Q: What does DFT (r2SCAN) give for L12 TiCo₃?
A: The imaginary part of the interband dielectric function at 3 eV is 21 and the imaginary part of the interband dielectric function at 5 eV is 8.7.